[r²SCAN] interstitial C at the Σ7 (321)[-111] symmetric tilt grain boundary in CsCl-type RuAl, 1.0 solute atoms per nm² (remark: not checked against measurements): segregation energy from the same sort of site in bulk RuAl (negative if bound) (most stable site) = -1.19 eV